Calculated properties

1. NbCl5 on an amorphous SiO2 film surface with [OH] = 4.1 nm⁻², molecularly adsorbed at 0.69 per nm²: r²SCAN+rVV10 (remark: this method missed its lab check; one small patch, and a learned potential made the glass; the surface is metastable, as it has a lower form) energy of adsorption, negative when adsorption is favorable -1.14 eV
2. SiMe3F adsorbed on bare Si(100), with buckled dimers (p(2×2)), molecularly adsorbed at 0.85 per nm²: ωB97M-V//r²SCAN+rVV10 (remark: the same calculation in r2SCAN+rVV10 missed its lab check; at best metastable, as a reacted form is lower in r2SCAN+rVV10) energy of adsorption, negative when adsorption is favorable -0.85 eV
3. NH2 adsorbed on fluorinated α-Al2O3(0001), with 15.3 bridging F per nm², coverage 0.73 per nm², intact: ωB97M-V//r²SCAN+rVV10 (remark: not checked against measurements) energy of adsorption, negative when adsorption is favorable -0.14 eV
4. SiH3(NiPr2) adsorbed on fluorinated monoclinic HfO2(-111), with 18.3 F per nm², coverage 0.76 per nm², intact: r²SCAN+rVV10 (remark: not checked against measurements; the surface is metastable, as it has a lower form; a bond of the surface opens) energy of adsorption, negative when adsorption is favorable -0.91 eV